## Cu2O(100) model of the Cu native oxide, with 5.6 bridging OH sites per nm², tricarbonyl(trimethylenemethane)ruthenium adsorbed, surface cell area 1.43 nm²
optB88-vdW//r2SCAN+rVV10 results
remark: not checked against measurements
adsorption energy of the intact molecule, negative when bound: -0.74 eV

## β-Si3N4 (No. 176), complex formed by a nitrogen vacancy and a silicon vacancy, N site with 3 Si ligands, mean bond length 1.74 Å, net spin moment 0 μB when the charge is -1 and 1 μB when it is -2, metastable geometry at charge -2
DD-r2SCAN results
remark: a lower electronic state was found; one charge is never the lowest (negative U); one vibration describes it poorly; such values missed their lab check
Huang–Rhys factor S for relaxation in charge state -1 from the geometry of charge state -2: 27
ħω_eff, charge state q = -1, along the -1/-2 configuration coordinate: 92 meV
Huang–Rhys factor S for relaxation in charge state -2 from the geometry of charge state -1: 100
ħω_eff, charge state q = -2, along the -1/-2 configuration coordinate: 31 meV

## reaction Ta((CH3)3CN)(NH2)* → Ta((CH3)3CN)(NH)* + H* on N-terminated ε-TaN(10-11)
optB88-vdW//rev-vdW-DF2 results
remark: the same calculation in rev-vdW-DF2 missed its lab check; the barrier may be too low, as DFT didn't follow the whole path
transition-state energy relative to the adsorbed reactant: 1.21 eV

## reaction SiClN(CH3)2* → SiN(CH3)2* + Cl* on Si-terminated ZrSi2(021) (axes c < a < b)
rev-vdW-DF2 results
remark: this method missed its lab check; the barrier may be too low, as DFT didn't follow the whole path
transition-state energy relative to the adsorbed reactant: 0.18 eV

## amorphous In-Ga-Zn oxide (In:Ga:Zn = 1:3:6), O atom (bonded to 1 In, 1 Ga and 2 Zn at 1.93 to 2.10 Å), defect-free, quenched sample 2
HSE06 on r2SCAN geometries results
remark: such values missed their lab check; a learned potential made the glass
¹⁷O NMR quadrupolar coupling parameter C_Q: -2.67 MHz

## third intermediate in the aqueous cleavage of the Si-N bond of SiF3-N(SiH3)2 (a cluster model of silicon nitride) by water (helped by H2SO4), 3 further explicit waters, etchant at 1 mol/L, its parts already together, associative path; at this point: adduct
ωB97M-V/SMD//B3LYP-D4 results
Wiberg index of the scissile Si–N bond to the leaving group: 0.47
q_IAO(central Si): 1.91 e
partial charge on the leaving nitrogen from intrinsic atomic orbital analysis: -1.09 e

## Tl-doped InAs (F-43m, 5.6×10²⁰ cm⁻³, 3.12% of In sites substituted), periodically repeated neutral dopants, r2SCAN+rVV10 lattice constants of the pristine host, site symmetry -43m
r2SCAN results
remark: not checked against measurements
average first-shell distance around thallium: 2.682 angstrom
Tl off-centering distance: 0.00 angstrom
avg. NN bond length of the replaced host atom (undoped): 2.634 angstrom

## polar o-HfO2 co-doped with cation-site Y (6.25%) and anion-site F (3.12%), fully relaxed at zero stress, one Hf30Y2O62F2 special quasirandom structure, uniform switching path that exchanges the polar and spacer layers
r2SCAN results
remark: the same calculation in r2SCAN+rVV10 missed its lab check; another path to the same state is lower; real films switch at far lower fields
intrinsic E_c from the steepest slope of the path (forward): 18.0 MV/cm
theoretical intrinsic coercivity from the steepest slope of the polarization-reversal path, backward: 9.8 MV/cm

## GeH4 on clean Ru(0001), coverage 0.99 per nm², reacted: split into GeH (on Ru) and 3 × H (on Ru), 3 Ge-H bonds opened
vdW-DF2 results
remark: the same calculation in r2SCAN+rVV10 missed its lab check
energy change on reactive adsorption of the gas-phase molecule (negative if exothermic): -2.43 eV

## Y-doped wurtzite Al0.75Sc0.25N with Y on 8.33% of cation sites, (0001) film, biaxial strain ε = -3%, one Al32Sc12Y4N48 quasirandom cell, lowest-lying unconstrained +P to −P path found, 48 f.u.
r2SCAN+rVV10 results
transition-state cell volume normalized per cation site: 23.12 Å³
c/a ratio in the transition-state geometry: 1.652
calculated band-gap energy (at the transition state): 3.47 eV

## dissociative ionization of gaseous SiH(NCO) into Si(NCO) + H⁺ + 2 e⁻ by electron impact
r2SCAN-D4//ωB97X-D3(BJ) results
remark: not checked against measurements
thermochemical threshold at 0 K: 16.56 eV

## extra potassium atom in organosilicate glass (SiCOH) in which every Si bears one methyl group, total charge +1, sample mean over the set of cells
r2SCAN results
remark: the glass is a bond-switching model
Bader charge of K in the initial state of the migration: 0.89 e
total spin moment at the initial state (IS) of the hop: 0 Bohr magnetons
K nearest-neighbor distance before migration: 2.67 angstrom
E_strain of the glass (initial state of migration): 0.43 eV

## non-crystalline SiO2 carrying 4.1 OH per nm² of surface, Cl atom (in C2H6ClSi; bonded to Si; accepting an H bond from O) of the adsorbed product of the step O-H* + SiMe3Cl → O-SiMe2Cl* + CH4, at a coverage of 0.69/nm²
r2SCAN+rVV10 results
remark: one small patch, and a learned potential made the glass; the surface is metastable, as it has a lower form; the product may have lower forms
bond length d(Cl-Si): 2.10 angstrom
H···acceptor distance of the hydrogen bond accepted from O: 2.23 angstrom
height h above the top non-H atom of the adsorbate-free slab: -0.6 angstrom

## fluorosilicate glass (SiOF) with 7 atomic percent fluorine (model composition Si36F8O68), one H2 molecule, energetically preferred site in one glass model, centered 3.13 Å from the nearest atom of the unperturbed network, closest approach H–O at 2.92 Å
r2SCAN+rVV10 results
remark: not checked against measurements; the glass is a bond-switching model
solution energy (relative to the free gas, negative if bound): -0.13 eV
solution-energy zero-point correction ΔE_ZPE: 0.05 eV

## the reaction Al(CH3CH(CH2)CH3)2* + TiCl4* → Al(CH3CH(CH2)CH3)2Cl* + TiCl3* on Al-terminated γ-TiAl(110)
RPBE//rev-vdW-DF2 results
remark: this method puts whole depositions too far uphill; may include the slab's own magnetism
ΔE of reaction with adsorbates at infinite separation: 0.24 eV

## gaseous ScI2(OH), name: hydroxodiiodoscandium
ωB97X-D3(BJ) results
center–ligand internuclear distance R(Sc–I): 2.636 angstrom
r(Sc-O): 1.821 angstrom
angle between two Sc–I bonds: 122 deg
angle subtended at Sc by I and O: 119 deg

## +2 charge state of the peroxide created when holes self-trap in amorphous 1:1:2 In-Ga-Zn oxide, in a few-Å radius around an O site at the VB edge, original nearest neighbors Zn 1.82 Å, Zn 1.91 Å, In 2.14 Å
HISS results
remark: a learned potential made the glass; not checked against measurements, and a related check on crystals missed; one site in one model
(2+/0) transition level below the conduction band: 2.27 eV
(2+/0) transition level above the valence band: 1.07 eV

## HfSiO4 (I41/amd), Al on Si's site, charge -1, atom: Hf with 8 O at 2.13 to 2.29 Å, 3.0 Å from the defect
r2SCAN results
ground-state q_Bader(Hf): 2.73 e
shift in the QTAIM atomic charge of Hf from its value in the defect-free crystal: -0.01 e

## hydrogenated a-SiC containing 42 atom % H (Si40C44H60 supercell), one H2 molecule, at one cell's bottleneck, in a ring of 9 Si and 9 C atoms, centred 1.65 Å from the nearest atom of the undisturbed glass, closest contact H to H 1.85 Å, at the transition state
r2SCAN+rVV10 results
remark: the glass is a bond-switching model
highest harmonic frequency from the guest-only partial Hessian: 4420 cm-1
rigid-host harmonic frequency ω of guest mode 2 (in descending order of frequency): 860 cm-1
3rd largest harmonic wavenumber of the guest species with the host immobilized: 460 cm-1
4th largest harmonic wavenumber of the guest species with the host immobilized: 400 cm-1
5th largest harmonic wavenumber of the guest species with the host immobilized: 340 cm-1

## entrance-channel complex of the gas-phase RhCl(PF3)2 + H2O → RhH(OH)Cl(PF3)2 oxidative addition, spin multiplicity 1
PBE0-D3(BJ)//ωB97X-D3(BJ) results
remark: not checked against measurements
enthalpy minus the summed enthalpies of the isolated reactants, all at 298 K: -98.6 kJ mol⁻¹

## amorphous SiO2 capacitor with TaN(001) electrodes and 4.0 excess O atoms per nm², O atom (bonded to 2 Si at 1.70 Å and 1 Ta at 2.72 Å; 2.6 Å into the amorphous SiO2 from the electrode's outer plane) in a stack
PBEsol ΔSCF on r2SCAN geometries results
remark: atoms' shifts narrowly missed their lab check; one small model of the interface; the shift's zero is unsure by a few tenths of an eV
O 1s XPS chemical shift referenced to the average binding energy of amorphous SiO2 sites 3 to 5.5 Å from the metal: 0.22 eV
initial-state component of the O 1s BE shift (vs. mean BE 3–5.5 Å from the metal in a-SiO2): 0.89 eV
electronic relaxation contribution to the O 1s BE shift vs. the average over oxygen atoms 3 to 5.5 Å from the metal in amorphous SiO2: -0.67 eV

## oxidation of the Ge–Si linkage in the SiGe model compound GeH(GeH3)(SiH3)–SiH3 with AcOOH in H2O, one-step oxidation, [etchant] = 1 M, 3 extra explicit H2O
r2SCAN-D4/SMD//B3LYP-D4 results
remark: this method missed its lab check; ωB97M-V's barriers for Ge and SiGe are far above those from measured etch rates
free energy of activation ΔG_act (25 °C, max. rise from reactants or any prior minimum): 70.5 kJ mol⁻¹
log10(k_Eyring/s⁻¹) per bond at 25 °C with 1 mol/L etchant: 0.4

## gas-phase reaction WO2Cl2 + HF → WO2FCl + HCl
transition-state theory on r2SCAN-D4//PBE0-D3(BJ) results
remark: not checked against measurements; the barrier from the reactants' complex may be much higher
log10 of the pseudo-first-order rate constant in s⁻¹ at 100 Pa of co-reactant and 200 °C: -0.5
log10 of the pseudo-first-order rate constant in s⁻¹ at 100 Pa of co-reactant and 300 °C: 0.1
log10 of the pseudo-first-order rate constant in s⁻¹ at 100 Pa of co-reactant and 400 °C: 0.5

## fcc Rh(111) / 7 atomic planes of Ta-terminated rock-salt TaN(111) / fcc Cu(111) junction, stack listed bottom to top, 12:9:13 surface unit cells, maximum strain 1.2%, twist between close-packed rows of successive crystals 30° then 14°
r2SCAN results
remark: an idealized interface; a layer is distorted or partly rebuilt; a lower structure may exist
lower Rh/TaN interfacial interlayer spacing: 2.03 angstrom
minimum Rh-N distance at the interface between the lower Rh and the TaN: 3.28 angstrom
minimum Rh-Ta distance at the interface between the lower Rh and the TaN: 2.39 angstrom

## clean NiAl(110), C atom (bonded to 3 H and O) of intact adsorbed MeOH, at a coverage of 1.08/nm²
r2SCAN on r2SCAN+rVV10 geometries results
ground-state partial charge on C from Bader analysis: 0.41 e
QTAIM charge of C in the presence of the core hole, including the hole's charge: -0.69 e
Bader electrons gained by the adsorbate upon core-hole creation (overestimates the charge transfer): 0.47

## amorphous Ga-Zn-O with Ga:Zn = 5:1, Ga atom (with a share of the trapped electrons; neighbours O at 1.94, 2.00 and 2.02 Å; nearest metal Zn at 2.40 Å; 3.71 Å from the defect) at interstitial H (charge -1; as a hydroxyl; nearest metals Ga at 2.4 Å, Ga at 2.6 Å, Ga at 2.6 Å, Ga at 2.8 Å and Zn at 2.8 Å)
r2SCAN ΔSCF results
remark: not checked against measurements; a learned potential made the glass; it may ionize in a larger cell; metals trap two of the electrons, and in HSE06 such forms are almost never as stable as charge +1; includes a lasting rearrangement of the glass; without the cell's charged background, about 0.2 eV higher per unit of positive charge
XPS chemical shift ΔE_b of the Ga 2p level relative to its mean in the defect-free film: -1.01 eV

## Ge-H scission by OH⁻ (aq., GeH(SiH3)F-H cluster for SiGe), 3 additional explicit water molecules, 1 M etchant, associative mechanism
DLPNO-CCSD(T)/CBS//B3LYP-D4 plus ωB97M-V/SMD solvation results
remark: this method missed its lab check
reactant-complex free energy at 25 °C, referenced to the free reactants: 32.1 kJ mol⁻¹
ΔG for forming the first intermediate, an adduct, from the separate reactants at 25 °C: -1.8 kJ mol⁻¹
relative Gibbs energy ΔG of INT2 (bond cleaved, incoming group bound to the central atom, 25 °C, separated reactants as zero): 96.9 kJ mol⁻¹
Gibbs free energy of the product complex relative to the separated reactants at 25 °C: -14.4 kJ mol⁻¹

## amorphous In-Zn-O with In:Zn = 1:3, In atom (bonded to 5 O; to 6 O without the defect; 2.81 Å from the defect) at an O vacancy (charge +2; the missing O was bonded to 2 In and 2 Zn; nearest metals In at 1.6 Å, Zn at 2.8 Å, In at 2.8 Å, Zn at 3.2 Å and Zn at 3.2 Å)
r2SCAN results
remark: such values missed their lab check, which had only other elements; a learned potential made the glass; includes a lasting rearrangement of the glass
¹¹⁵In nuclear quadrupole coupling constant (C_Q): -153 MHz
EFG asymmetry parameter η: 0.54

## ordered Hf0.5Zr0.5O2 (No. 2), substitutional carbon impurity at the oxygen site, at the 2i position of the ordered alloy, a site surrounded by 1 Hf, 2 Zr and 1 O atoms at 2.20 Å on average, with chemical potentials set to their elemental values
HSE06 results
remark: an unsure finite-size correction; not checked against measurements
defect formation energy at the valence band maximum (q = +6): -7.21 eV

## an isolated pair of neutral Nb and Sn atoms, lowest electronic state found, head-on collision, by centre-of-mass energy
scalar-relativistic MP2 results
remark: not checked against measurements
closest-approach distance at 1 eV: 2.050 angstrom
closest-approach distance at 3 eV: 1.957 angstrom
closest-approach distance at 10 eV: 1.750 angstrom
closest-approach distance at 30 eV: 1.504 angstrom
closest-approach distance at 100 eV: 1.211 angstrom

## gaseous HfO2, name: hafnium dioxide
ωB97M-V without VV10//ωB97X-D3(BJ) results
dipole moment: 8.39 D

## Si(100)-(2×1), with one H on each dimer atom, reaction Si-H* + SiHCl3 → Si-Cl* + SiH2Cl2, 1.18 nm² cell, gas at 10 Pa
transition-state theory on r2SCAN+rVV10 results
remark: this method missed its lab check on sticking probabilities
k_B T² d ln k/dT for the reaction from the adsorbed state at 250 °C: 1.56 eV
lg(A/s⁻¹) for the forward reaction of the adsorbed reactant, T = 250 °C: 12.4
log10 of the forward rate constant from the adsorbed state (s⁻¹) at 250 °C: -2.7
lg(k_rev/s⁻¹), T = 250 °C: -2.1
base-10 logarithm of the reactive sticking coefficient, 250 °C: -16.8